Computed values

- YScHf2P4 (P2/m): r2SCAN meta-GGA density of states at the Fermi energy including spin-orbit interaction 0.36 per eV per atom, SOC-corrected cohesive energy 5.80 eV/atom
- tetragonal Cu2LuLaO2S2 (P4mm): r2SCAN meta-GGA effective mass of electrons 0.38 mₑ